Q: What does AM05 give for Br1 F6 Li1 [R-3m, no. 166]?
A: The computed smallest direct gap is 3.147 eV.

Q: What does DFT-HSE06 give for S2 Se2 Sn5 Te1 [R3m, no. 160] (+1.6% biaxial (10-10) strain at constant perpendicular cell length)?
A: The computed smallest direct gap is 0.400 eV, the energy relative to the unstrained cell is 3.744 meV/atom and the mean in-plane stress, positive in tension is 1.193 GPa.

Task: estimate the HSE06+D3 result for C10H12N2O8S2 [P-1, no. 2] ((001) biaxial strain, ε = -2%).
Answer: computed smallest direct gap 5.179 eV

Q: What does M06-2X give for Au3NO3Se [R3c]?
A: The computed smallest direct gap is 4.565 eV.